AlCl2I/RhAl(110) with mixed Al/Rh termination by detailed balance with unit sticking on optB88-vdW//rev-vdW-DF2 (remark: the same calculation in rev-vdW-DF2 missed its lab check on binding energies; a pose with a barely broken bond is lower; some starts fell apart, so it may be short-lived) => log10 of the desorption rate constant in s⁻¹ at 200 °C -7.6, log10 of the desorption rate constant in s⁻¹ at 300 °C -3.4, log10 of the desorption rate constant in s⁻¹ at 400 °C -0.5
CH<sub>3</sub>CH<sub>2</sub>CH<sub>3</sub> adsorbate on Ni-terminated δ-Ni<sub>2</sub>Si(100) (lattice axes b < a < c) by detailed balance with unit sticking on optB88-vdW//rev-vdW-DF2 (remark: the same calculation in rev-vdW-DF2 missed its lab check on binding energies) => log10 of the desorption rate constant in s⁻¹ at 200 °C 10.0, log10 of the desorption rate constant in s⁻¹ at 300 °C 11.0, log10 of the desorption rate constant in s⁻¹ at 400 °C 11.7